{"compound": "Ni3PtCo3Fe", "space_group": "Pmm2", "system": "uniaxial [010] strain of -2.4%", "method": "DFT (PBEsol)", "longest center-to-vertex distance in the Co coordination polyhedron [Å]": 2.595, "mean ε_trans [%]": 0.668}
{"compound": "Al6CoIr5", "space_group": "Cmmm", "system": "uniaxial [100] strain of -1%", "method": "DFT (PBE)", "longest center-to-vertex distance in the Co coordination polyhedron [Å]": 2.551, "mean ε_trans [%]": 0.278}
{"compound": "Cu3NiIr2Co2", "space_group": "P1", "system": "(001) plane strained biaxially by +0.8%", "method": "DFT (PBE)", "longest center-to-vertex distance in the Co coordination polyhedron [Å]": 2.740, "(001) out-of-plane strain [%]": -0.545}
{"compound": "CoFe3", "space_group": "Cmmm", "method": "DFT-LDA", "longest center-to-vertex distance in the Co coordination polyhedron [Å]": 2.383}
{"compound": "CoLi2Cl4", "space_group": "Cmmm", "system": "(001) plane strained biaxially by -4.5%", "method": "DFT (PBE)", "longest center-to-vertex distance in the Co coordination polyhedron [Å]": 2.467, "(001) out-of-plane strain [%]": 2.300}
{"compound": "Co2SrO3", "space_group": "Cmmm", "system": "(010) plane strained biaxially by -0.8%", "method": "DFT (PBE)", "longest center-to-vertex distance in the Co coordination polyhedron [Å]": 1.906, "(010) out-of-plane strain [%]": 0.560}
{"compound": "Sn2Co2CuAg3", "space_group": "Amm2", "system": "uniaxial [100] strain of +3%", "method": "DFT (PBEsol)", "longest center-to-vertex distance in the Co coordination polyhedron [Å]": 2.910, "mean ε_trans [%]": -0.890}
{"compound": "Sn2NiCo2S2", "space_group": "C2/m", "system": "(001) plane strained biaxially by -2.25%", "method": "DFT (PBE)", "longest center-to-vertex distance in the Co coordination polyhedron [Å]": 2.167, "(001) out-of-plane strain [%]": 2.091}
{"compound": "CoIr2Ru3", "space_group": "C2/m", "system": "(100) plane strained biaxially by -0.5%", "method": "DFT (PBEsol)", "longest center-to-vertex distance in the Co coordination polyhedron [Å]": 2.667, "(100) out-of-plane strain [%]": 0.284}
{"compound": "Co2Ni3Si10", "space_group": "Immm", "system": "+3% uniaxial strain along [100]", "method": "r2SCAN meta-GGA", "longest center-to-vertex distance in the Co coordination polyhedron [Å]": 2.326, "mean ε_trans [%]": -0.776}
{"compound": "Co3NiSi8", "space_group": "C2/m", "system": "+0.5% uniaxial strain along [010]", "method": "r2SCAN meta-GGA", "longest center-to-vertex distance in the Co coordination polyhedron [Å]": 2.313, "mean ε_trans [%]": -0.148}
{"compound": "CoIrSi2", "space_group": "P21", "system": "uniaxial [100] strain of -2%", "method": "DFT (PBEsol)", "longest center-to-vertex distance in the Co coordination polyhedron [Å]": 2.835, "mean ε_trans [%]": 0.763}
{"compound": "W2CoPtP2", "space_group": "Pmn21", "system": "-1.5% biaxial strain in the (001) plane", "method": "DFT (PBE)", "longest center-to-vertex distance in the Co coordination polyhedron [Å]": 2.179, "(001) out-of-plane strain [%]": 1.444}
{"compound": "MnCoNi2", "space_group": "Pmmm", "system": "+0.5% uniaxial strain along [001]", "method": "DFT (PBEsol)", "longest center-to-vertex distance in the Co coordination polyhedron [Å]": 2.483, "mean ε_trans [%]": -0.117}
{"compound": "Ru3CoSi4", "space_group": "Pm", "system": "uniaxial [100] strain of -1.5%", "method": "DFT (PBE)", "longest center-to-vertex distance in the Co coordination polyhedron [Å]": 2.425, "mean ε_trans [%]": 0.525}
{"compound": "Co3RhRu4", "space_group": "Pmm2", "system": "(001) plane strained biaxially by -1%", "method": "DFT (PBEsol)", "longest center-to-vertex distance in the Co coordination polyhedron [Å]": 2.660, "(001) out-of-plane strain [%]": 0.747}
{"compound": "CoRuSi2", "space_group": "P21", "system": "(001) plane strained biaxially by -4.5%", "method": "DFT (PBEsol)", "longest center-to-vertex distance in the Co coordination polyhedron [Å]": 2.902, "(001) out-of-plane strain [%]": 5.407}
{"compound": "NiCo5Fe6", "space_group": "Pmmm", "method": "DFT (PBEsol)", "longest center-to-vertex distance in the Co coordination polyhedron [Å]": 2.429}
{"compound": "Ag3Co", "space_group": "Pmm2", "system": "uniaxial [100] strain of -3%", "method": "DFT (PBEsol)", "longest center-to-vertex distance in the Co coordination polyhedron [Å]": 2.817, "mean ε_trans [%]": 0.963}
{"compound": "TiCoCu2", "space_group": "Pmmm", "system": "+0.75% uniaxial strain along [100]", "method": "DFT (PBE)", "longest center-to-vertex distance in the Co coordination polyhedron [Å]": 2.635, "mean ε_trans [%]": -0.234}
{"compound": "CoFe3B4", "space_group": "Pm", "system": "(001) plane strained biaxially by -2.25%", "method": "DFT (PBE)", "longest center-to-vertex distance in the Co coordination polyhedron [Å]": 2.159, "(001) out-of-plane strain [%]": 2.616}
{"compound": "PdCo3", "space_group": "C2/m", "system": "(001) plane strained biaxially by -1.5%", "method": "DFT (PBEsol)", "longest center-to-vertex distance in the Co coordination polyhedron [Å]": 2.643}
{"compound": "CuCoSb6", "space_group": "Pmn21", "method": "PBE+D3(BJ)", "longest center-to-vertex distance in the Co coordination polyhedron [Å]": 2.688}
{"compound": "Co4B3", "space_group": "C2/c", "system": "at 2.5 GPa", "method": "DFT (PBEsol)", "longest center-to-vertex distance in the Co coordination polyhedron [Å]": 2.224, "relative volume variation [%]": -0.868}